DFT results

Calculations on the (1-20) surface of Ca17CuMo5ReO36 (space group P1) with DFT-r2SCAN (remark: may be polar) yield a surface energy of 0.85 J/m².

Calculations on the BIr2Zn2 (100) surface (space group Immm) with r2SCAN+rVV10 yield a surface energy of 1.46 J/m².

Calculations on the CsGa2In2Pt3 (001) surface (space group P4mm) with r2SCAN+rVV10 yield a surface energy of 0.45 J/m².

With DFT-r2SCAN, we obtain for the inverse Heusler CoFe2Si (111) surface a surface energy of 2.56 J/m².

Calculations on the Al2S2Si (11-23) surface (space group P-3m1) with r2SCAN+D4 yield a surface energy of 0.99 J/m².

With DFT-r2SCAN, we obtain for the LuO2Rb (0001) surface (space group P6_3/mmc) a surface energy of 0.64 J/m².

Calculations on the (011) surface of Ga2TiO5 (space group Cmcm) with DFT-r2SCAN yield a surface energy of 0.85 J/m².

With DFT-r2SCAN, we obtain for the manganese arsenide (100) surface (space group Fm-3m) a surface energy of 0.56 J/m².